Compound  Space group  Case  Method  Remark  Result
HfSiO4  I41/amd  B on Si's site next to interstitial H, charge +1, spin 1/2, about C1 symmetry, nucleus: B with 4 O at 1.41 to 1.58 Å, part of the defect, 1.55 Å from the atom with the most spin  HSE06  in a test radical the isotropic part was over 25% off the all-electron value  isotropic hyperfine parameter a for ¹¹B -19.2 MHz; A_dip(¹¹B) (A∥ = A_iso + 2A_dip) 3.39 MHz
h-BN  P63/mmc  Mg on B's site, at the measured lattice, charge 0, spin 1/2, about C1 symmetry, nucleus: B with 3 N at 1.42 to 1.45 Å, 1.42 Å from the atom with the most spin  HSE06  in a test radical the isotropic part was over 25% off the all-electron value  isotropic hyperfine parameter a for ¹¹B -14.9 MHz; A_dip(¹¹B) (A∥ = A_iso + 2A_dip) 4.39 MHz
Si2N2O  Cmc21  Al on Si's site next to B on Si's site, charge -1, spin 1/2, about C1 symmetry, nucleus: B with 1 O at 1.46 Å and 3 N at 1.57 to 1.62 Å, part of the defect, 1.62 Å from the atom with the most spin  PBEsol on HSE06 geometries  -  isotropic hyperfine parameter a for ¹¹B -11.7 MHz; A_dip(¹¹B) (A∥ = A_iso + 2A_dip) 1.66 MHz; boron-11 quadrupole coupling constant (QCC) 0.30 MHz; net unpaired spin inside the atomic Voronoi polyhedron -0.009 electrons
4H-SiC  -  Sc_Si–B_C, 4H polytype, charge -1, spin 1/2, on the hexagonal site of C and the quasi-cubic site of Si, about Cs symmetry, nucleus: B with 3 Si at 1.90 to 1.91 Å and 1 Sc at 2.15 Å, part of the defect and with the most spin  HSE06  in a test radical the isotropic part was over 25% off the all-electron value  isotropic hyperfine parameter a for ¹¹B 42.5 MHz; A_dip(¹¹B) (A∥ = A_iso + 2A_dip) 36.5 MHz